DFT results

1. Mo$_{4}$W$_{5}$ (space group #164): DFT-r2SCAN mean atomic volume 16 Å³ per atom
2. Ga$_{3}$InTe$_{10}$ (space group #8): rVV10 mean atomic volume 34 Å³ per atom
3. B3 BeTe: MS1 mean atomic volume 23 Å³ per atom
4. Al$_{2}$Cd$_{2}$Se$_{3}$Te$_{2}$ (space group #164): HSE06+D3 mean atomic volume 27 Å³ per atom
5. MgSe$_{2}$Te$_{2}$Zn$_{3}$ (space group #156), pressurized to 8 GPa: DFT-r2SCAN mean atomic volume 24 Å³ per atom
6. CoMnRhSn (space group #47): DFT-PBEsol mean atomic volume 14 Å³ per atom
7. MgO$_{4}$Se (space group #82): DFT-r2SCAN mean atomic volume 18 Å³ per atom
8. B$_{4}$P$_{3}$Sb (space group #38), uniaxial strain ε = +1.5% along [001]: DFT-r2SCAN mean atomic volume 13 Å³ per atom